Computed values

crystal, space group, system, theory, remark, result
acac adsorbed on Ni(111), -, acac: acetylacetonate, rev-vdW-DF2, -, net Bader charge on the adsorbate -0.93 e; work function change on adsorption (one adsorbate per 0.85 nm²) -1.04 eV; highest harmonic wavenumber of the adsorbate 3040 cm-1
bare Mo(110), -, "tricarbonyl(cycloheptatriene)molybdenum adsorbed on a full inhibitor layer of butanal (bound by butanal → C4H7O* + ½ H2; 5.9 per nm²), 1.54 nm² cell", transition-state theory on r2SCAN+rVV10, not checked against measurements; with estimated vibrations, log10 of the rate constant of molecular desorption in s⁻¹ (150 °C) 12.3
"BEt3 adsorbed on hydroxylated α-Al2O3(0001), with 15.3 bridging OH per nm²", -, "coverage 0.73 per nm², intact", HSE06-D3//r2SCAN+rVV10, not checked against measurements, adsorption energy (negative if bound) -0.80 eV
beta-Si3N4, "P6_3/m, #176", "nearest-neighbor B_Si–B_Si pair, charge -1, spin 1/2, about Cs symmetry, nucleus: N with 1 B at 1.59 Å and 2 Si at 1.73 Å, 2.65 Å from the atom with the most spin, mean of 2 alike", DD-PBE0 on HSE06 geometries, -, isotropic ¹⁴N hyperfine coupling a 3.29 MHz; axial ¹⁴N hyperfine coupling b (A∥ = a + 2b) 1.14 MHz; quadrupole coupling eQVzz/h of ¹⁴N -2.66 MHz; net spin on the atom (in its Voronoi cell) 0.017 electrons
"reconstructed, initially bare β-Ga2O3(010) surface with 2.9 HF/nm² adsorbed", -, 1.37 nm² slab cell, r2SCAN+rVV10, "a rebuilt layer, which a real surface needn't reach", mean Bader charge before the modification (surface Ga bonded to 1 F of the added atoms) 1.95 e; mean Bader charge after the modification (surface Ga bonded to 1 F of the added atoms) 2.03 e; mean length of the intact back bonds to O before the modification (surface Ga bonded to 1 F of the added atoms) 1.923 Å; mean length of the intact back bonds to O after the modification (surface Ga bonded to 1 F of the added atoms) 1.961 Å
"isolated Au atom on suspended defect-free single-layer 2H-MoS2, strained 2% biaxially in tension", -, "adsorption minimum, periodically repeated 81-atom sheet", HSE06+rVV10 on r2SCAN+rVV10 geometries, -, highest filled level relative to the vacuum (on the atom's side) -5.22 eV; lowest empty level relative to the vacuum (on the atom's side) -4.68 eV
InGaZnO4, "P2/m, #10", "point defect Se_O, Ga/Zn order: rows, defect charge: +4, site: O, coordination: 1 × Ga at 1.94 Å, 3 × In at 2.21–2.23 Å", DFT-r2SCAN, -, "Bader charge of O (one atom 2.1 Å from the defect's centre) -1.16 e; Bader charge of O (one atom 2.5 Å from the defect's centre, the lower in value of 2 sorts there) -1.23 e; Bader charge of O (one atom 2.5 Å from the defect's centre, the higher in value of 2 sorts there) -1.12 e; Bader charge of Ga (one atom 2.5 Å from the defect's centre) 1.87 e; Bader charge of In (one atom 2.6 Å from the defect's centre) 1.82 e; Bader charge of In (one atom 2.7 Å from the defect's centre) 1.89 e"
gaseous PtF6, -, -, PW6B95-D3(BJ)//ωB97X-D3(BJ), "the singlet is spin-contaminated, so the true gap may be twice this; strong spin-orbit coupling is left out", energy of the singlet relative to the triplet 15.6 kJ/mol
the reaction cyclo[CCH(O)CH2CH2CCHCH2CH]* → CCHCH2CHCCH2CH2CHO* on Ru(0001), -, -, RPBE//rev-vdW-DF2, not checked against measurements, reaction energy (each species adsorbed separately) -0.53 eV
bare TiN(100), -, "reaction MoCl5 → MoCl4* + Cl* at a full inhibitor layer of CF3COOH (bound by CF3COOH → C2O2F3* + ½ H2; 5.6 per nm²), 1.78 nm² cell", optB88-vdW//r2SCAN+rVV10, "not checked against measurements; from a constrained structure, not a true saddle", "transition-state energy (relative to the separated reactants) 2.29 eV; activation barrier (from the adsorbed state) 2.76 eV; shift of the transition-state energy by the inhibitor (inhibited less uninhibited surface, each at its best site) 7.35 eV"
"aqueous conversion of [CoCl3(H2O)3]⁻ (distorted octahedral, quartet) to [CoCl3(H2O)2]⁻ (trigonal bipyramidal, quartet)", -, balanced with H2O(l), r2SCAN-D4/SMD//B3LYP-D4 with no outer waters, not checked against measurements, standard Gibbs energy change at 25 °C -9.9 kJ/mol
diamond cubic Si, Fd-3m, "Ge on Si's site next to interstitial Si, charge +1, spin 1/2, about Cs symmetry, nucleus: Si with 4 Si at 2.35 to 2.38 Å, 3.06 Å from the atom with the most spin, mean of 2 alike", DFT-HSE06, this charge is never the stable one, net spin on the atom (in its Voronoi cell) 0.022 electrons; net s spin on the atom (in its PAW sphere) 0.002 electrons; net p spin on the atom (in its PAW sphere) 0.003 electrons; net d spin on the atom (in its PAW sphere) 0.002 electrons